First-principles data

formula & system & method & remark & quadrupole coupling eQVzz/h of ⁶⁹Ga [MHz] \\
\hline
gallium nitride & point defect W$_{\mathrm{i}}$, charge +2, spin 1, about Cs symmetry, nucleus: Ga with 4 N at 1.91 to 2.00 Å, 2.86 Å from the atom with the most spin & DD-PBE0 on HSE06 geometries & the sign means little, as η is near 1 & -23.3 \\